Simulation summary

PdCdSb (space group F-43m) was studied in r2SCAN, where its incompressibility equals 94 GPa.

A (103) slab of ZrTi₂N₃ (space group Immm) was studied in r2SCAN, where its work function Φ equals 2.44 eV.